{"compound": "Cd5SSe2Te2", "space_group": "No. 8", "method": "PET-OMat-S (machine-learned potential)", "Debye temperature (elastic) [K]": 177.7}
{"compound": "LaLu3N4", "space_group": "No. 221", "method": "PET-OMat-S+D3(BJ) (machine-learned potential)", "Debye temperature (elastic) [K]": 455.9}
{"compound": "W2TiSnS8", "space_group": "No. 12", "method": "PET-OMAD-S (machine-learned potential)", "Debye temperature (elastic) [K]": 266.3}
{"compound": "TaNbTe8", "space_group": "P422", "method": "PET-OMat-S (machine-learned potential)", "Debye temperature (elastic) [K]": 137.6}
{"compound": "SiGe3", "space_group": "P-4m2", "method": "GGA-PBE", "Debye temperature (elastic) [K]": 392.1}
{"compound": "Mg3CdO4", "space_group": "No. 221", "method": "GGA-PBEsol", "Debye temperature (elastic) [K]": 646.8}
{"compound": "AuSbO4", "space_group": "No. 15", "method": "MACE-MPA-0+D3(BJ) (machine-learned potential)", "Debye temperature (elastic) [K]": 225.1}
{"compound": "Ti2SO3", "space_group": "No. 38", "method": "SevenNet-l3i5 (machine-learned potential)", "Debye temperature (elastic) [K]": 574.6}
{"compound": "RbAgIn2Br8", "space_group": "No. 2", "method": "PET-OMat-S+D3(BJ) (machine-learned potential)", "Debye temperature (elastic) [K]": 144.2}
{"compound": "W2Co2BAs", "space_group": "Pmn21", "method": "MACE-MPA-0 (machine-learned potential)", "Debye temperature (elastic) [K]": 422.8}
{"compound": "MgSiO3 (magnesium metasilicate)", "space_group": "No. 12", "method": "GGA-PBEsol", "Debye temperature (elastic) [K]": 773.0, "measured": "MgSiO3 (phase not stated): Debye temperature 710 K"}
{"compound": "YGaAlN3", "space_group": "No. 4", "method": "GGA-PBEsol", "Debye temperature (elastic) [K]": 522.9}